First-principles data

Task: estimate the DFT (r2SCAN) result for ordered Nb₂Ga₀.₅Al₀.₅C (P6̄m2).
Answer: interband ε2 (0.5 eV) 26, interband ε2 (0.75 eV) 24, interband ε2 (1 eV) 20, interband ε2 (1.25 eV) 22, interband ε2 (1.5 eV) 19 and interband ε2 (2 eV) 16